r²SCAN+U gives GeNiO3 (space group R-3) a largest atomic moment of 1.70 μB, a magnetisation of 0.00 T and a lead of parallel spins over the best other order of -2.5 meV per magnetic atom. derived from r²SCAN and from the RPA on formation and cohesion (on r²SCAN's orbitals) predicts that Ga2O5Sr2 (space group Ima2) has a disagreement between the RPA's formation energy and the functional's of 0.059 eV per atom.